DFT results

B2GP-PLYP-D3(BJ)//ωB97X-D3(BJ) run on gas-phase dissociative ionization e⁻ + ZnMeF → ZnF⁺ + CH3 + 2 e⁻ (remark: not checked against measurements) finished: thermochemical threshold at 0 K = 12.61 eV
B2GP-PLYP-D3(BJ)//ωB97X-D3(BJ) run on the gas-phase dissociative ionization e⁻ + CF3CH2I → CH2ICF2 + F⁺ + 2 e⁻, parent molecule: 1,1,1-trifluoro-2-iodoethane (remark: this method's mean absolute error is over its lab check's limit) finished: thermochemical threshold at 0 K = 22.45 eV
CCSD(T)//ωB97X-D3(BJ) run on gas-phase dissociative ionization e⁻ + Se(iPr)Cl → Se(iPr)⁺ + Cl + 2 e⁻ (remark: not checked against measurements) finished: thermochemical threshold at 0 K = 11.23 eV
ωB97M-V//ωB97X-D3(BJ) run on gas-phase dissociative electron attachment e⁻ + SiCpF → SiCp + F⁻ (remark: not checked against measurements) finished: thermochemical threshold at 0 K = 3.07 eV